DFT results

* vacant O site near the boundary between non-crystalline SiO2 and non-crystalline InGaZnO4, at a depth of 1.5 Å in amorphous SiO2 from interface 2, 2-fold coordinated by Si: HSE06 (remark: one site in one model; shallow levels aren't counted; includes a wider rearrangement of the stack) Fermi-level-independent charge state in the band gap of amorphous InGaZnO4 2 e